Computed values

r2SCAN meta-GGA predicts that a N-on-O substitution (N_O) (site 1 of 3) in Cd2Mn3O8 (No. 12) (1 out of 16) (remark: not the ground state; doubtful) has a net spin moment of the cell of 17 μB and a largest spin moment on one atom of 2.681 μB. DFT (PBEsol) gives a neutral vacant O site (Va_O) (4-fold site) in Sr2CrTaO6 (No. 87) (supercell of 30 atoms) (remark: not the ground state) a net spin moment of the cell of 9 μB and a largest spin moment on one atom of 2.574 μB. r2SCAN+D3(BJ) gives a Pt-on-Ag substitution (Pt_Ag) in AgNCO (No. 11) (1 out of 8) a net spin moment of the cell of 1 μB and a largest spin moment on one atom of 0.331 μB. PBEsol+SOC gives a neutral Ti vacancy (site 1 of 2) in NaLaTi2O6 (R3) (40-atom cell) a net spin moment of the cell of 3.962 μB, a largest spin moment on one atom of 0.623 μB and a largest orbital moment on one atom, in size of 0.005 μB. DFT-LDA gives Bi substituting for Pb in La2PbTiO6 (R3) (1 in 4) a net spin moment of the cell of 0.998 μB and a largest spin moment on one atom of 0.407 μB. r2SCAN+rVV10 predicts that a neutral vacant Zn site (Va_Zn) in ZnVF5 (No. 15) (supercell of 28 atoms) has a net spin moment of the cell of 6 μB and a largest spin moment on one atom of 1.235 μB. DFT (PBEsol) gives a Si-on-Al substitution (Si_Al) in Rb6AlSb3 (No. 11) (1 out of 4) (remark: doubtful) a net spin moment of the cell of 0.499 μB and a largest spin moment on one atom of 0.093 μB. DFT (PBEsol) predicts that a Cd-on-Ga substitution (Cd_Ga) in MgGa2SiN4 (No. 121) (1 out of 10) has a net spin moment of the cell of 1 μB and a largest spin moment on one atom of 0.112 μB. r2SCAN meta-GGA gives a Se-on-Br substitution (Se_Br) in Cs2SCl4Br2 (No. 139) (1 out of 8) a net spin moment of the cell of 1 μB and a largest spin moment on one atom of 0.451 μB. DFT (PBEsol) gives an Ir-on-Si substitution (Ir_Si) (4-fold site) in BaSi4O9 (No. 188) (1 out of 8) a net spin moment of the cell of 1 μB and a largest spin moment on one atom of 0.376 μB. DFT-LDA gives a Sb-on-S substitution (Sb_S) (next to 6 Sr) in Sr4PbS5 (No. 139) (1 out of 25) a net spin moment of the cell of 0.960 μB and a largest spin moment on one atom of 0.512 μB. DFT (PBEsol) predicts that a Sb-on-Te substitution (Sb_Te) in LaYO2Te (No. 107) (1 out of 5) (remark: doubtful) has a net spin moment of the cell of 0.284 μB and a largest spin moment on one atom of 0.097 μB. DFT (PBEsol) predicts that a Re-on-Si substitution (Re_Si) (site 1 of 2) in 4H-SiC (1 out of 16) (remark: doubtful) has a net spin moment of the cell of 0.128 μB and a largest spin moment on one atom of 0.090 μB. DFT (PBEsol) predicts that a Li-on-Se substitution (Li_Se) (site 2 of 2) in 3R-GaSe (1 out of 14) (remark: doubtful: the moment doesn't fit the electron count, so bands are partly filled on this k-mesh) has a net spin moment of the cell of 0.757 μB and a largest spin moment on one atom of 0.136 μB. HISS predicts that Nb substituting for Al in gamma′-Ni3Al (Pm-3m) (1 in 8) (remark: doubtful) has a net spin moment of the cell of 5.224 μB. DFT (PBEsol) gives a Ca-on-Sc substitution (Ca_Sc) in delafossite ScCuO2 (No. 166) (1 out of 7) a net spin moment of the cell of 1 μB and a largest spin moment on one atom of 0.117 μB.